## (101)-oriented alpha-cristobalite SiO2 with 4.9 Q3 Si-OH surface sites per nm², band of the bend of OH bonded to Si (mixed with the Si-O stretch of OH bonded to Si; motion of the slab's own bonds; the 3rd highest in wavenumber of 3 such; 2 modes per cell) at the reacting site before the step Zr-O-H* + HfCl4 → Zr-O-HfCl3* + HCl (earlier: ZrCl4 binds at O-H and loses Cl as HCl, then H2O replaces the grafted group's Cl with OH, releasing HCl (three times)), 1.6 nm² cell
r²SCAN+rVV10 results
remark: such values missed their lab check in r2SCAN+rVV10
intensity-weighted centroid of the harmonic frequencies: 885 cm⁻¹